Computed values

crystal & functional & remark & result \\
\hline
H_i in a-Ga-Zn-O (Ga:Zn = 2:1) & HSE06 & a learned potential made the glass; not checked against measurements; in r2SCAN it would probably ionise first at some sites & standard deviation over sites of the lowest single-hop barrier (charge -1, H moves among the metals) 0.29 eV \\
H interstitial defect in amorphous InGaZnO$_{4}$, cooling rate = 3 K/ps & HSE06 & a learned potential made the glass; not checked against measurements & standard deviation over sites of the lowest single-hop barrier (charge +1, the proton moves to another O) 0.22 eV \\
H_i in a-In-Zn-O (In:Zn = 1:2) & DD-PBE0 & a learned potential made the glass; not checked against measurements & standard deviation over sites of the lowest single-hop barrier (charge +1, the proton moves to another O) 0.25 eV \\
interstitial hydrogen in amorphous indium gallium zinc oxide (In:Ga:Zn = 2:2:1) & DD-PBE0 & a learned potential made the glass; not checked against measurements & standard deviation over sites of the lowest single-hop barrier (charge +1, the proton moves to another O) 0.21 eV \\
interstitial H in amorphous In-Ga-Zn oxide (In:Ga:Zn = 4:2:3) & HISS & a learned potential made the glass; not checked against measurements; in r2SCAN it would probably ionise first at some sites & standard deviation over sites of the lowest single-hop barrier (charge -1, H moves among the metals) 0.52 eV \\
single H trapped at an O vacancy in amorphous In–Zn–O with an In:Zn cation ratio of 1:5 & r2SCAN & a learned potential made the glass; not checked against measurements; in r2SCAN it would probably ionise first at some sites & standard deviation over sites of the lowest single-hop barrier (charge +1, from H on metal to a hydroxyl) 0.22 eV \\
V_O containing one H in amorphous In_2Ga_3Zn_1O_x & r2SCAN & a learned potential made the glass; not checked against measurements; in r2SCAN it would probably ionise first at some sites & standard deviation over sites of the lowest single-hop barrier (charge +1, from H on metal to a hydroxyl) 0.32 eV; standard deviation over sites of the lowest single-hop barrier (charge +1, H moves among the metals) 0.60 eV \\
missing oxygen atom in amorphous In-Zn oxide with an In-to-Zn atomic ratio of 1:3 & r2SCAN & a learned potential made the glass; not checked against measurements & standard deviation over sites of the lowest single-hop barrier (charge +2, the vacancy moves) 0.36 eV \\
interstitial hydrogen in amorphous indium gallium zinc oxide (In:Ga:Zn = 1:2:1) & DD-PBE0 & a learned potential made the glass; not checked against measurements; in r2SCAN it would probably ionise first at some sites & standard deviation over sites of the lowest single-hop barrier (charge -1, H moves among the metals) 0.45 eV \\
interstitial hydrogen in amorphous indium gallium zinc oxide (In:Ga:Zn = 10:1:1) & HSE06 & a learned potential made the glass; not checked against measurements & standard deviation over sites of the lowest single-hop barrier (charge +1, the proton moves to another O) 0.25 eV \\
an O vacancy in amorphous Ga2O3 & HISS & a learned potential made the glass; not checked against measurements & standard deviation over sites of the lowest single-hop barrier (charge +2, the vacancy moves) 0.32 eV \\
vacant O site in amorphous In–Ga–Zn oxide (In:Ga:Zn = 3:2:1) & HISS & a learned potential made the glass; not checked against measurements & standard deviation over sites of the lowest single-hop barrier (charge +2, the vacancy moves) 0.43 eV \\